Calculated properties

formula & system & theory & remark & activation energy for molecular desorption from the Arrhenius equation at 250 °C [eV] & log10(A$_{des}$ / s⁻¹) for molecular desorption at 250 °C & log10(k$_{des}$/s⁻¹) for molecular desorption at 150 °C & log10(k$_{des}$/s⁻¹) for molecular desorption at 250 °C & log10(k$_{des}$/s⁻¹) for molecular desorption at 350 °C & log10(k$_{des}$/s⁻¹) for molecular desorption at 450 °C \\
\hline
amorphous HfO$_2$ with 6.7×10¹⁴ OH/cm² & SiH3Cl adsorbed, A = 1.19 nm² per cell & transition-state theory on r²SCAN+rVV10 & not checked against measurements; one patch of a glass that a learned potential made & 0.58 & 17.1 & 10.2 & 11.5 & 12.4 & 13.0 \\